r2SCAN predicts that a substitutional vanadium impurity at the zirconium site in ordered Zr₀.₇₅Ti₀.₂₅Se₂ (R3̄m) (1 out of 6) (remark: doubtful: it includes the strain energy of another functional's geometry) has a substitution energy E_sub of 2.64 eV. PET-OMat-S (machine-learned potential) gives Sn substituting for Bi in K4Na2AsBi (P-6m2) (1 in 4) a substitution energy E_sub of 1.24 eV.